Simulation summary

MoNbSe4 (Pmma, no. 51), sheet, 1 layer
functional: PBE+D3(BJ)
density of states within about 0.2 eV of the Fermi level: 0.677 states/eV per atom

Nb3ZrC4 (11-20) (R-3m, no. 166), 6.4 Å film
functional: r²SCAN
density of states within about 0.2 eV of the Fermi level: 0.405 states/eV per atom

orthorhombic Ti2La2O7 (Cmc2_1, no. 36), neutral La monovacancy (7-fold site), 44-atom cell, from the pure elements
functional: r²SCAN+D3(BJ)-ATM
remark: doubtful: it includes the strain energy of another functional's geometry
defect formation energy: 14.10 eV

SnSi2CGe2 (Imm2)
functional: GGA-PBEsol
lattice constant a: 3.621 Å
lattice constant b: 3.845 Å
lattice constant c: 16.48 Å
density: 4.808 g/cm³
mean distance to the nearest neighbour: 2.231 Å
shortest distance between two atoms: 2.033 Å

rock-salt LaSe (Fm-3m)
functional: GGA-PBEsol
theoretical band gap: 0.00 eV
lab value: band gap = 0 eV (NaCl type, a metal, no gap)

WHfO5 (Pmma, no. 51)
functional: HSE06@PBE
theoretical widest gap near the Fermi level: 1.867 eV
theoretical gap between filled and empty levels: 1.867 eV

AgLi3 (110) (Fm-3m, no. 225), 11.3 Å film
functional: PBE+D4
work function: 3.27 eV

berndtite (SnS2) (P-3m1, no. 164)
functional: vdW-DF-cx
remark: doubtful: it includes the strain energy of another functional's geometry
energy of formation: -0.55 eV per atom
lab value: formation enthalpy = -40 kcal/mol (berndtite)

YScN2 (P4/mmm), (110) surface, 9.5 Å film
functional: GGA-PBEsol
remark: doubtful: the gap is so narrow that the bands may be crossed or inverted
theoretical smallest direct gap: 0.074 eV

Mn2Sb (P4/nmm), (100) surface, 7.7 Å film
functional: GGA-PBEsol
remark: not the ground state
density of states within about 0.2 eV of the Fermi level: 0.927 states/eV per atom
spin polarisation near the Fermi level: -12.03 %
largest spin moment on one atom: 3.377 μB

Ge2BiSbTe5 (Cm, no. 8)
functional: GGA-PBEsol
energy of formation: -0.08 eV per atom

hexagonal YSi2, Ge replacing Si, 6.25% Ge
functional: GGA-PBEsol
lattice constant a: 4.096 Å
lattice constant c: 3.875 Å
mean distance from the doped site to its 3 nearest neighbours: 2.427 Å
change in volume per atom: 0.783 %

AlInO3 (C2/m, no. 12)
functional: AM05
volume: 12.0 Å³ per atom

WTeS (C2/m, no. 12), sheet, 2 layers
functional: r²SCAN
theoretical smallest direct gap: 1.257 eV

rock-salt CaS (Fm-3m, no. 225), Bi replacing S, 25% Bi
functional: revPBE
theoretical widest gap near the Fermi level: 1.209 eV
theoretical gap between filled and empty levels: 0.000 eV
lab value: undoped CaS (Fm-3m): band gap = 4.41 eV

ordered AlP0.4As0.6 (Imm2, no. 44)
functional: PET-OMat-S (machine-learned potential)
volume: 22.4 Å³ per atom